First-principles data

A magnesium-for-tin substitution (MgSn) in δ-SnAu (1 out of 16) was studied in DFT-r2SCAN, where its length of lattice vector a equals 4.340 Å, its c-axis lattice parameter equals 5.591 Å, its average bond length at the dopant site (6 nearest neighbors) equals 2.840 Å and its volume change per atom equals -1.048 %.

A carbon-for-oxygen substitution (CO) in trigonal titanium oxide (Ti6O) (#163) (1 out of 6) was studied in DFT-r2SCAN, where its length of lattice vector a equals 5.109 Å, its c-axis lattice parameter equals 9.483 Å, its average bond length at the dopant site (6 nearest neighbors) equals 2.098 Å and its volume change per atom equals 0.590 %.

Within DFT-r2SCAN, tetragonal lanthanum rhodium phosphide (LaRh2P2) (#129) is found to have a length of lattice vector a of 4.199 Å, a c-axis lattice parameter of 9.614 Å, a D_calc of 7.966 g/cm^3, an average nearest-neighbor distance ⟨dNN⟩ of 2.550 Å and a minimum interatomic distance of 2.349 Å.

In2AlN2As (P3m1) was studied in DFT-r2SCAN, where its length of lattice vector a equals 3.680 Å and its c-axis lattice parameter equals 9.023 Å.

YPd6Al (P4/mmm) was studied in DFT-r2SCAN, where its length of lattice vector a equals 4.043 Å and its c-axis lattice parameter equals 7.762 Å.

A tellurium-for-selenium substitution (TeSe) (site 2 of 2) in tetragonal yttrium copper selenide (Y8CuSe7) (#139) (1 out of 14) was studied in DFT-r2SCAN, where its length of lattice vector a equals 8.211 Å, its c-axis lattice parameter equals 11.59 Å, its average bond length at the dopant site (6 nearest neighbors) equals 3.003 Å and its volume change per atom equals 1.537 %.

Bi substituting for Sn in Al2SnWO8 (Cm) (1 in 4) was studied in DFT-HSE06, where its length of lattice vector a equals 12.27 Å, its b-axis length equals 3.780 Å, its c-axis lattice parameter equals 6.496 Å, its average bond length at the dopant site (6 nearest neighbors) equals 2.221 Å and its volume change per atom equals 1.564 %.

Within DFT-HSE06, a boron-for-germanium substitution (BGe) in clinopyroxene MgGeO3 (25% B-doped) is found to have a length of lattice vector a of 9.361 Å, a b-axis length of 8.992 Å, a c-axis lattice parameter of 5.031 Å, an average bond length at the dopant site (4 nearest neighbors) of 1.501 Å and a volume change per atom of -4.901 %.

Within DFT-r2SCAN, a magnesium-for-scandium substitution (MgSc) in cubic Sc2RuNi intermetallic (#225) (1 out of 16) is found to have a length of lattice vector a of 6.322 Å, an average bond length at the dopant site (8 nearest neighbors) of 2.751 Å and a volume change per atom of -0.694 %.

tetragonal calcium ruthenium iridium silicide (CaRuIrSi2) (#119) was studied in DFT-r2SCAN, where its length of lattice vector a equals 4.143 Å and its c-axis lattice parameter equals 9.777 Å.

Within DFT-PBEsol, a (110) film of LaYRhCu intermetallic (thickness t ≈ 10 Å) is found to have a length of lattice vector a of 4.931 Å, a b-axis length of 6.973 Å, an average nearest-neighbor distance ⟨dNN⟩ of 2.764 Å and a thickness excluding van der Waals radii of 7.971 Å.

Within DFT-HSE06, tetragonal Mg2SiO4 (#122) is found to have a length of lattice vector a of 6.955 Å and a c-axis lattice parameter of 6.503 Å.

Within DFT-r2SCAN, a zirconium-for-hafnium substitution (ZrHf) in tetragonal hafnium niobium titanium carbide (HfNbTi3C5) (#107) (1 out of 5) is found to have a length of lattice vector a of 3.143 Å, a c-axis lattice parameter of 22.09 Å, an average bond length at the dopant site (6 nearest neighbors) of 2.262 Å and a volume change per atom of 0.231 %.

A cobalt-for-niobium substitution (CoNb) (4-fold site) in tetragonal Nb4N3 (25% Co-doped) was studied in DFT-r2SCAN, where its length of lattice vector a equals 4.339 Å, its c-axis lattice parameter equals 8.234 Å, its average bond length at the dopant site (4 nearest neighbors) equals 2.060 Å and its volume change per atom equals -6.914 %.

triclinic GaIn7GeP7 (#1) (short dopant–dopant distance) was studied in DFT-r2SCAN, where its length of lattice vector a equals 8.287 Å, its b-axis length equals 8.305 Å, its c-axis lattice parameter equals 13.88 Å and its minimum distance between the two germanium atoms equals 3.848 Å.

A chromium-for-silicon substitution (CrSi) in cubic Bi4Si3O12 (#220) (1 out of 6) was studied in DFT-r2SCAN, where its length of lattice vector a equals 10.36 Å, its average bond length at the dopant site (4 nearest neighbors) equals 1.767 Å and its volume change per atom equals 1.400 %.

A silver-for-manganese substitution (AgMn) in tetragonal manganese gallium germanide (MnGaGe) (#129) (1 out of 8) was studied in DFT-r2SCAN, where its length of lattice vector a equals 4.092 Å, its c-axis lattice parameter equals 5.888 Å and its average bond length at the dopant site (12 nearest neighbors) equals 2.776 Å.

Ta2MoN3 (P-62m) was studied in DFT-r2SCAN, where its length of lattice vector a equals 5.173 Å and its c-axis lattice parameter equals 2.893 Å.

Sc substituting for Ca in Ca4GeP (P4/mmm) (1 in 16) was studied in DFT-r2SCAN, where its length of lattice vector a equals 4.911 Å, its c-axis lattice parameter equals 6.926 Å, its average bond length at the dopant site (4 nearest neighbors) equals 2.861 Å and its volume change per atom equals -2.079 %.

Within DFT-PBEsol, a tin-for-indium substitution (SnIn) (12-fold site) in tetragonal DyCoIn5 intermetallic (#123) (1 out of 20) is found to have a length of lattice vector a of 4.511 Å, a c-axis lattice parameter of 7.391 Å, an average bond length at the dopant site (12 nearest neighbors) of 3.202 Å and a volume change per atom of 0.282 %.

A carbon-for-nitrogen substitution (CN) (site 2 of 6) in monoclinic scandium aluminum nitride (ScAl2N3) (#8) (8.33% C-doped) was studied in DFT-r2SCAN, where its length of lattice vector a equals 11.72 Å, its b-axis length equals 3.268 Å, its c-axis lattice parameter equals 7.595 Å, its average bond length at the dopant site (4 nearest neighbors) equals 2.040 Å and its volume change per atom equals 1.327 %.

Within DFT-r2SCAN, an iridium-for-iron substitution (IrFe) (next to 8 Fe) in D03-ordered AlFe3 (1 out of 24) is found to have a length of lattice vector a of 5.808 Å, an average bond length at the dopant site (8 nearest neighbors) of 2.564 Å and a volume change per atom of 1.130 %.

monoclinic magnesium lead tin telluride (MgPb2SnTe4) (#10) was studied in DFT-r2SCAN, where its length of lattice vector a equals 7.761 Å, its b-axis length equals 4.491 Å and its c-axis lattice parameter equals 7.820 Å.

Within DFT-PBEsol, B substituting for C (next to 2 Ta, 1 W and 3 Zr) in Zr3Ta2WC6 (P1) (1 in 18) is found to have a length of lattice vector a of 3.209 Å, a b-axis length of 6.419 Å, a c-axis lattice parameter of 7.156 Å, an average bond length at the dopant site (6 nearest neighbors) of 2.296 Å and a volume change per atom of 0.502 %.

orthorhombic Ta3Nb2Fe intermetallic (#65) was studied in DFT-r2SCAN, where its length of lattice vector a equals 4.548 Å, its b-axis length equals 13.68 Å, its c-axis lattice parameter equals 3.256 Å, its D_calc equals 12.86 g/cm^3, its average nearest-neighbor distance ⟨dNN⟩ equals 2.753 Å and its minimum interatomic distance equals 2.707 Å.

Within DFT-r2SCAN, Sr3Rh2Cu (R-3c) is found to have a length of lattice vector a of 8.645 Å and a c-axis lattice parameter of 14.92 Å.

Within DFT-r2SCAN, tetragonal lanthanum zinc nickel germanide (LaZnNiGe2) (#119) is found to have a length of lattice vector a of 4.186 Å and a c-axis lattice parameter of 10.37 Å.

A palladium-for-arsenic substitution (PdAs) in tetragonal cadmium arsenide (CdAs2) (#98) (1 out of 16) was studied in DFT-r2SCAN, where its length of lattice vector a equals 8.047 Å, its c-axis lattice parameter equals 4.681 Å, its average bond length at the dopant site (4 nearest neighbors) equals 2.615 Å and its volume change per atom equals -0.676 %.

Within DFT-PBEsol, tetragonal lanthanum niobium manganese germanide (LaNbMnGe2) (#119) is found to have a length of lattice vector a of 4.042 Å, a c-axis lattice parameter of 11.74 Å, a D_calc of 7.477 g/cm^3, an average nearest-neighbor distance ⟨dNN⟩ of 2.694 Å and a minimum interatomic distance of 2.580 Å.

Within DFT-r2SCAN, Al substituting for Zn in SrIrZn2 (P63/mmc) (1 in 16) is found to have a length of lattice vector a of 4.300 Å, a c-axis lattice parameter of 10.80 Å, an average bond length at the dopant site (6 nearest neighbors) of 2.559 Å and a volume change per atom of 0.605 %.

N substituting for Ge (site 3 of 6) in Sn3Ge3Si (Cm) (8.33% N) was studied in DFT-r2SCAN, where its length of lattice vector a equals 13.80 Å, its b-axis length equals 4.281 Å, its c-axis lattice parameter equals 12.68 Å, its average bond length at the dopant site (4 nearest neighbors) equals 2.293 Å and its volume change per atom equals -2.791 %.

A lead-for-silicon substitution (PbSi) (site 1 of 8) in rhombohedral GeSi8C (#160) (1 out of 32) was studied in DFT-r2SCAN, where its length of lattice vector a equals 3.754 Å, its c-axis lattice parameter equals 46.24 Å, its average bond length at the dopant site (4 nearest neighbors) equals 2.538 Å and its volume change per atom equals 2.079 %.